Calculated properties

low-density amorphous InGaZnO4 (5.24 g/cm³), O atom (of a hydroxyl; neighbours Zn at 2.12 Å (which has 4 O), In at 2.25 Å (5 O), In at 2.40 Å (6 O); H at 0.970 Å; 0.97 Å from the defect) at interstitial H (charge +1; as a hydroxyl; nearest metals In at 2.8 Å, Zn at 2.9 Å, In at 3.0 Å, Zn at 3.0 Å and In at 3.1 Å), broadening of 1 eV, energy axis shifted so the ZnO peak matches experiment by r2SCAN with a full core hole (remark: not checked against measurements; a learned potential made the glass; includes a lasting rearrangement of the glass) → O K-edge absorption cross section at the 1st of 3 peaks 1.12 Mb, X-ray absorption cross-section σ at the 2nd of 3 O K-edge peaks 1.11 Mb, O K-edge XANES intensity at the top of peak 3 of 3 (as a cross section) 0.52 Mb